HSE06 gives a C dangling bond (backed by three Si) near the interface of nitrided SiO2 on 4H-SiC(11-20) (0.8 Å into the 4H-SiC from interface 1) (remark: one site in one model) a net spin magnetic moment in charge state +1 of 0.00 μ_B, a d(C–Si), shortest bond of the C atom, q = +1 of 1.847 Å and an atomic charge of C in the intrinsic atomic orbital basis, charge state +1 of -0.64 e.